{"compound": "amorphous InGaZnO4 with 6.9 OH per nm²", "system": "surface Ga atom (bonded to 4 O, and to N of the adsorbate; 0.9 Å below the adsorbate-free surface's top heavy atom; one of 2 alike) beside intact adsorbed Sn(NMe2)4, coverage 0.86 per nm²", "method": "HSE06 ΔSCF on r2SCAN+rVV10 geometries", "remark": "its lab check passed, but had no case like this; one small patch, and a learned potential made the glass; the surface is metastable, as it has a lower form; at best metastable, as a reacted form is lower", "Ga 2p3/2 BE shift from the substrate signal [eV]": 0.34}
{"compound": "OH-terminated amorphous SiO2 (4.1 OH nm⁻²)", "system": "Ga atom (in CH3Ga; bonded to C, and to 2 O of the surface) of the adsorbed product of the step O-H* + O-GaMe2* → (O)2GaMe* + CH4 (earlier: GaMe3 binds at O-H and loses Me as CH4), surface coverage 0.69 nm⁻²", "method": "PBEsol ΔSCF on r2SCAN+rVV10 geometries", "remark": "not checked against measurements; one small patch, and a learned potential made the glass; the surface is metastable, as it has a lower form; the product may have lower forms", "chemical shift of the Ga 2p3/2 binding energy referenced to Ga bonded to 3 C in trimethylgallium (TMG) vapor [eV]": 0.98}
{"compound": "pristine GaN(10-10)", "system": "surface Ga atom (bonded to 3 N, and to F of the adsorbate; level with the adsorbate-free surface's top heavy atom) beside reacted HF (split into F (on Ga) and H (on N)), surface coverage 1.01 nm⁻²", "method": "HSE06 ΔSCF on r2SCAN+rVV10 geometries", "remark": "its lab check passed, but had no case like this; other products may be lower", "Ga 2p3/2 BE shift from the substrate signal [eV]": 0.45}